Simulation summary

Si vacancy with added H near the interface of pseudomorphic Si0.75Ge0.25 on Si(001), 3.4 Å from interface 1 on the Si side
functional: TASK
remark: one site in one model; one charge is only metastable; the same calculation in HSE06 missed its lab check
(+1/0) charge transition level above the VBM of Si0.75Ge0.25: -0.20 eV
(-1/-2) charge transition level above the VBM of Si0.75Ge0.25: 0.94 eV

Si dangling bond (backed by three Si) with added S near the interface of SiO2 on Si0.75Ge0.25(001) strained to Si, at a depth of 0.8 Å in the Si0.75Ge0.25 from interface 2
functional: DFT (r2SCAN)
remark: one site in one model; a lower structure may be missing; the passivant also bonds to other atoms; the defect moves or rebonds away from this site; a nearby site is lower; its depth differs with its charge; the same calculation in HSE06 missed its lab check
(0/-1) charge transition level above the VBM of Si0.75Ge0.25: 0.00 eV